Computed values

Within DFT (r2SCAN), a neutral P_As center (next to 4 In) in In5AlP4As2 [P3m1, no. 156] (supercell size: 36 atoms) is found to have an average displacement of first-nearest-neighbor atoms away from the defect site of -0.062 Å and a max. displacement of host atoms of 0.068 Å. Within DFT (PBEsol), a neutral v_F center (5-fold site) in Suzuki phase Li6MgF8 (supercell size: 30 atoms) is found to have an average displacement of first-nearest-neighbor atoms away from the defect site of 0.066 Å and a max. displacement of host atoms of 0.115 Å. Within DFT (PBE), a neutral Re-on-Mo antisite in MoRe [R-3m] (32-atom cell) is found to have an average displacement of first-nearest-neighbor atoms away from the defect site of -0.022 Å and a max. displacement of host atoms of 0.023 Å. Within DFT (PBE), a neutral v_Ge center (site 4 of 7) in PbGe7 [P3m1, no. 156] (supercell size: 32 atoms) is found to have an average displacement of first-nearest-neighbor atoms away from the defect site of -0.608 Å and a max. displacement of host atoms of 2.157 Å. A neutral Ga vacancy (next to 3 Ga, 4 Ge and 3 Si) in GaSiGe2 [P1] (32-atom cell) was studied in DFT (LDA), where its average displacement of first-nearest-neighbor atoms away from the defect site equals -0.041 Å and its max. displacement of host atoms equals 0.228 Å. A neutral v_Be center (site 1 of 2) in Be2Mn [P6_3/mmc, no. 194] (supercell size: 36 atoms) was studied in DFT (PBEsol), where its average displacement of first-nearest-neighbor atoms away from the defect site equals -0.059 Å and its max. displacement of host atoms equals 0.064 Å. Within DFT (PBEsol), a neutral Ba vacancy in BaTaO3 [Pm-3m] (35-atom cell) is found to have an average displacement of first-nearest-neighbor atoms away from the defect site of 0.048 Å and a max. displacement of host atoms of 0.051 Å. Within PBE+D3(BJ), a neutral v_As center (site 4 of 8) in As4P [Cm, no. 8] (supercell size: 30 atoms) is found to have an average displacement of first-nearest-neighbor atoms away from the defect site of 0.094 Å and a max. displacement of host atoms of 0.231 Å. A neutral v_O center (next to 2 Ge and 1 Sn) in ordered Sn0.5Ge0.5O2 [I4_1md, no. 109] (supercell size: 36 atoms) was studied in DFT (PBE), where its average displacement of first-nearest-neighbor atoms away from the defect site equals -0.003 Å and its max. displacement of host atoms equals 0.264 Å. Within DFT (r2SCAN), a neutral v_H center (site 2 of 2) in LaYH6O6 [P-6, no. 174] (supercell size: 28 atoms) is found to have an average displacement of first-nearest-neighbor atoms away from the defect site of 0.121 Å and a max. displacement of host atoms of 0.124 Å. Within DFT (PBE), a neutral S vacancy (site 1 of 2) in K5RbS6 [Amm2] (36-atom cell) is found to have an average displacement of first-nearest-neighbor atoms away from the defect site of -0.577 Å and a max. displacement of host atoms of 0.578 Å. Within r2SCAN+D3(BJ), a neutral Ga_In center (site 3 of 3) in ordered In0.5Ga0.5Se [P3m1, no. 156] (supercell size: 36 atoms) is found to have an average displacement of first-nearest-neighbor atoms away from the defect site of -0.152 Å and a max. displacement of host atoms of 0.168 Å. Within DFT (PBEsol), a neutral O vacancy (3-fold site) in monoclinic ZrO2 [P21/c] (24-atom cell) is found to have an average displacement of first-nearest-neighbor atoms away from the defect site of 0.003 Å and a max. displacement of host atoms of 0.082 Å. A neutral Mg_Pt center in LiMg2Pt [R-3m, no. 166] (32-atom supercell at +2% (111) epitaxial strain) was studied in DFT (PBE), where its average displacement of first-nearest-neighbor atoms away from the defect site equals 0.157 Å and its max. displacement of host atoms equals 0.163 Å. A neutral Ti_Ta center in TiTaNbC3 [I4mm, no. 107] (supercell size: 30 atoms) was studied in DFT (PBEsol), where its average displacement of first-nearest-neighbor atoms away from the defect site equals -0.014 Å and its max. displacement of host atoms equals 0.020 Å. A neutral v_S center (next to 3 Ta) in CrTaS4 [P-6m2, no. 187] (supercell size: 24 atoms) was studied in rev-vdW-DF2, where its average displacement of first-nearest-neighbor atoms away from the defect site equals -0.055 Å and its max. displacement of host atoms equals 0.095 Å. Within DFT (PBEsol), a neutral As_Ga center (next to 4 P) in Ga2AlP2As [Imm2, no. 44] (supercell size: 30 atoms) is found to have an average displacement of first-nearest-neighbor atoms away from the defect site of 0.138 Å and a max. displacement of host atoms of 0.148 Å. Within DFT (r2SCAN), a neutral Ga-on-Au antisite in AuGa2 [Fm-3m] (24-atom cell) is found to have an average displacement of first-nearest-neighbor atoms away from the defect site of 0.027 Å and a max. displacement of host atoms of 0.027 Å. A neutral Sb_Te center (site 4 of 7) in GeBiSb3Te7 [P3m1, no. 156] (supercell size: 36 atoms) was studied in rev-vdW-DF2, where its average displacement of first-nearest-neighbor atoms away from the defect site equals -0.079 Å and its max. displacement of host atoms equals 0.087 Å. A neutral v_Cu center in L12 Cu3Ag [Pm-3m, no. 221] (supercell size: 32 atoms) was studied in DFT (r2SCAN), where its average displacement of first-nearest-neighbor atoms away from the defect site equals -0.013 Å and its max. displacement of host atoms equals 0.124 Å. Within DFT (PBE), a neutral Zn-on-Mg antisite (site 1 of 2) in Mg2Cd4ZnHgTe8 [Imm2] (32-atom cell) is found to have an average displacement of first-nearest-neighbor atoms away from the defect site of -0.098 Å and a max. displacement of host atoms of 0.099 Å. A neutral Mn-on-Te antisite in Mn3SeTe2 [P-3m1] (24-atom cell) was studied in DFT (PBEsol) (remark: doubtful), where its average displacement of first-nearest-neighbor atoms away from the defect site equals -0.404 Å and its max. displacement of host atoms equals 0.663 Å. A neutral v_Pd center in PdNiSi4 [R-3m, no. 166] (supercell size: 24 atoms) was studied in DFT (PBEsol), where its average displacement of first-nearest-neighbor atoms away from the defect site equals -0.142 Å and its max. displacement of host atoms equals 0.267 Å. Within DFT (PBE), a neutral Al_Y center (site 2 of 2) in YSc2AlN4 [P2, no. 3] (supercell size: 32 atoms) is found to have an average displacement of first-nearest-neighbor atoms away from the defect site of -0.119 Å and a max. displacement of host atoms of 0.647 Å. Within DFT (r2SCAN), a neutral Ni_Sn center in Ni4AuCuSn2 [R-3m, no. 166] (supercell size: 32 atoms) is found to have an average displacement of first-nearest-neighbor atoms away from the defect site of -0.066 Å and a max. displacement of host atoms of 0.269 Å. A neutral v_In center (next to 3 As and 1 P) in ordered InP0.125As0.875 [I-42m, no. 121] (supercell size: 32 atoms) was studied in DFT (PBEsol), where its average displacement of first-nearest-neighbor atoms away from the defect site equals -0.320 Å and its max. displacement of host atoms equals 0.408 Å. A neutral Ge_Sn center (site 2 of 2) in ordered Sn0.75Ge0.25O2 [Immm, no. 71] (supercell size: 24 atoms) was studied in DFT (r2SCAN), where its average displacement of first-nearest-neighbor atoms away from the defect site equals -0.096 Å and its max. displacement of host atoms equals 0.124 Å. A neutral Si_Ge center (site 3 of 9) in ordered Ge0.75Si0.25 [P3m1, no. 156] (supercell size: 36 atoms) was studied in DFT (r2SCAN), where its average displacement of first-nearest-neighbor atoms away from the defect site equals -0.041 Å and its max. displacement of host atoms equals 0.045 Å. A neutral v_S center (site 3 of 4) in ordered W0.5Mo0.5S2 [R3m, no. 160] (supercell size: 24 atoms) was studied in PBE+D3(BJ), where its average displacement of first-nearest-neighbor atoms away from the defect site equals -0.039 Å and its max. displacement of host atoms equals 0.050 Å. A neutral v_Mn center in cubic manganese hexafluorozirconate (supercell size: 32 atoms) was studied in DFT (r2SCAN), where its average displacement of first-nearest-neighbor atoms away from the defect site equals 0.102 Å and its max. displacement of host atoms equals 0.123 Å. Within r2SCAN+D3(BJ), a neutral S_Se center (site 4 of 7) in ordered MoS0.25Se1.75 [Pm, no. 6] (supercell size: 24 atoms) is found to have an average displacement of first-nearest-neighbor atoms away from the defect site of -0.024 Å and a max. displacement of host atoms of 0.024 Å. Within DFT (PBEsol), a neutral Te vacancy in alpha-GeTe [R3m] (32-atom cell) is found to have an average displacement of first-nearest-neighbor atoms away from the defect site of -0.196 Å and a max. displacement of host atoms of 0.668 Å.